We ran GGA-PBE on ordered In0.5Al0.5BN2 (P3m1) and found that its crystal density is 4.835 g/cm³, its average nearest-neighbour interatomic distance is 1.695 Å, its lattice constant a is 2.952 Å, its c is 9.989 Å and its ⟨dNN⟩ (B site, 4-fold coordination) is 1.720 Å.
We ran LDA on HfRhSiP (P4/nmm) (remark: doubtful: it includes the strain energy of another functional's geometry) and found that its formation enthalpy is -0.9 eV per atom.